Calculated properties

Q: What does r2SCAN give for the orthorhombic MgN$_{2}$Sn(320) surface (remark: may be polar)?
A: The E$_{surf}$ is 1.88 J/m^2.

Task: estimate the r2SCAN+rVV10 result for the Ag$_{3}$BiTe$_{4}$(110) surface (space group C2/m).
Answer: E$_{surf}$ 0.42 J/m^2

Task: estimate the r2SCAN result for the (101) surface of CsTaN2 (space group I-42d) (remark: may be polar).
Answer: E$_{surf}$ 1.36 J/m^2

Q: What does r2SCAN give for the RuSn(221) surface (space group Pm-3m)?
A: The E$_{surf}$ is 1.31 J/m^2.

Q: What does r2SCAN give for the NSc$_{3}$Sn(100) surface (space group Pm-3m)?
A: The E$_{surf}$ is 1.19 J/m^2.

Task: estimate the r2SCAN result for the (101) surface of Ti2Si3 (space group Fmmm).
Answer: E$_{surf}$ 1.46 J/m^2

Q: What does r2SCAN+rVV10 give for the HoTe$_{6}$Tl$_{9}$(103) surface (space group I4/m) (remark: perhaps lowered by a distortion)?
A: The E$_{surf}$ is 0.36 J/m^2.

Q: What does r2SCAN give for the BaO$_{6}$SrWZn(111) surface (space group F-43m)?
A: The E$_{surf}$ is 1.04 J/m^2.